With GFN1-xTB (tight binding), we obtain for cubic InP (F-43m) (biaxially strained by -2.25% in the (110) plane, cell otherwise fixed) an energy relative to the unstrained cell of 13.75 meV/atom and a mean in-plane stress, positive in tension of -3.859 GPa.
Calculations on M'-LuTaO4 (P2/c) (biaxially strained by +2.4% in the (100) plane, cell otherwise fixed) with PET-OMat-S (machine-learned potential) yield an energy relative to the unstrained cell of 13.47 meV/atom and a mean in-plane stress, positive in tension of 7.013 GPa.
With WC, we obtain for AgCu5 intermetallic (P4/mmm) (-1.5% strain applied along the [110] axis) (remark: doubtful: the k-mesh, or the interpolation on it, may be too coarse) an energy relative to the unstrained cell of 1.096 meV/atom and a uniaxial stress, positive in tension of -1.204 GPa.
With WC, we obtain for beta-cristobalite-type GeO2 (I-42d) (+1% (001) biaxial strain) an energy relative to the unstrained cell of 0.085 meV/atom and a mean in-plane stress, positive in tension of 0.333 GPa.
Calculations on Ga3Al2PAs4 (R3m) (-2.4% strain applied along the [11-20] axis) with r2SCAN meta-GGA yield an energy relative to the unstrained cell of 5.247 meV/atom and a uniaxial stress, positive in tension of -3.182 GPa.
Calculations on stannite Cu2HgSnTe4 (+0.75% (001) biaxial strain) with r2SCAN meta-GGA yield an energy relative to the unstrained cell of 0.572 meV/atom and a mean in-plane stress, positive in tension of 0.404 GPa.
With r²SCAN+D3(BJ), we obtain for zinc-blende BeS (+1% (111) biaxial strain) an energy relative to the unstrained cell of 1.874 meV/atom and a mean in-plane stress, positive in tension of 2.370 GPa.
With SevenNet-0 (machine-learned potential), we obtain for ScMo5 intermetallic (C2/m) (+0.75% (001) biaxial strain) an energy relative to the unstrained cell of 0.621 meV/atom and a mean in-plane stress, positive in tension of 0.827 GPa.
With Stillinger-Weber (force field), we obtain for wurtzite ZnTe (shear strain of +3.6% between the [11-20] and [0001] directions) an energy relative to the unstrained cell of 2.143 meV/atom and a shear stress of 0.679 GPa.
Calculations on Y2In2Se5S (Cm) (-1.5% uniaxial strain along [001]) with rVV10 yield an energy relative to the unstrained cell of 1.048 meV/atom and a uniaxial stress, positive in tension of -0.770 GPa.
Calculations on SnGe3Se3Te (Pm) (-2.4% (001) biaxial strain) with rVV10 yield an energy relative to the unstrained cell of 7.096 meV/atom and a mean in-plane stress, positive in tension of -1.768 GPa.
With r2SCAN meta-GGA, we obtain for ordered AlP0.5Sb0.5 (Pmc2_1) (-0.5% (001) biaxial strain) an energy relative to the unstrained cell of 0.623 meV/atom and a mean in-plane stress, positive in tension of -0.815 GPa.